Computed values

Formula & Space group & System & Functional & Remark & Result \\
\hline
AlN:Ti,C (layered hexagonal, planarity enforced, Ti = 2.08% of cations, C = 2.08% of anions) & - & stress-free, one quasi-random Al47TiCN47 cell & r2SCAN+rVV10 & - & effective coordination number (ECN) of C 5.0; mean bond length at C sites 1.966 Å \\
HCOOH* → COOH* + H* on Ir(111) precovered with 1.9 hfac nm⁻² & - & 1.61 nm² cell, hfac: hexafluoroacetylacetonate & harmonic transition-state theory on RPBE//rev-vdW-DF2 & - & lg(k_rev/s⁻¹) at 300 °C, site-normalised, unit coverages 5.3 \\
Ga–O bond cleavage in GaF2(H2O)-OGa(OH)2(H2O) (a cluster model of Ga2O3) by HCl in aqueous solution & - & 3 further explicit waters, etchant at 1 mol/L, its parts already together, a path on which the metal first binds the new group & ωB97M-V/C-PCM//B3LYP-D4 & this method missed its lab check; the metal has fewer neighbors than in many solids, so may react far more easily than its film; the metal may hold too few waters; ωB97M-V's barriers on metals are below measured ones; forms with a further bridge, which can be much lower, were left out & Gibbs energy of activation at 25 °C taken as the largest increase from the reactants or any preceding minimum 47.2 kJ mol⁻¹; log10 of the Eyring rate constant per bond (s⁻¹) at 25 °C and 1 M preassociated etchant 4.5 \\
monoclinic HfO2 & P21/c & Pb on Hf's site, charge +1, spin 1/2, about C1 symmetry & DD-PBE0 on HSE06 geometries & - & total net spin on hafnium atoms -0.04 electrons; total net spin on oxygen atoms 1.04 electrons; total net spin on lead atoms 0.00 electrons \\
SiH4 adsorbed on Rh(211) precovered with 1.7 acac per nm² & - & 1.78 nm² cell, acac: acetylacetonate & RPBE//rev-vdW-DF2 & the same calculation in rev-vdW-DF2 missed its lab check on clean surfaces; an adsorbed state may be short-lived; only a state on top of the layer, and a chemisorbed one may have been missed; it may split as it lands & adsorption energy ΔE_ads (exothermic negative) 0.11 eV \\
Cu(100) + 11.8 F/nm² (adsorbed on the bare surface) & - & 1.01 nm² cell & r2SCAN+rVV10 & a rebuilt layer, which a real surface needn't reach; this method missed its lab check on level shifts & work function 6.58 eV; work function shift with respect to the unmodified surface 1.98 eV \\
ZB gallium arsenide & - & Si–vacancy complex (Si_Ga–V_Ga), charge -2, Cs symmetry, local vibrational mode: the 3rd highest of 3 & r2SCAN meta-GGA & - & KE(defect Si)/KE(mode) 0.81; fractional contribution to the mode's kinetic energy from the larger contributor of 2 arsenic atoms 2.42 Å from the defect's silicon 0.07; mode kinetic energy fraction on As at 2.42 Å from the defect Si atom (lower value of 2 such neighbors) 0.07; vibration angle of the defect's Si atom from a ⟨110⟩ direction 1 degrees \\
β-Si3N4(0001) with 6.0 NH2 and 6.0 NH per nm² & - & etch step (*N)SiF3 + HCl(g) + NH3(g) → *NH + NH3(g) + SiClF3(g) (HCl breaking the last Si-N back bond, with NH3 as the proton's relay; once the site has reacted with 2 HF), 1.50 nm² cell & HSE06-D3(BJ)//r2SCAN+rVV10 with a ωB97M-V cluster correction & r2SCAN+rVV10 missed its lab check on barriers; a higher saddle may lie on the way & saddle-point energy relative to the separated-reactant asymptote -0.22 eV; reverse activation barrier with respect to the adsorbed final state 1.20 eV \\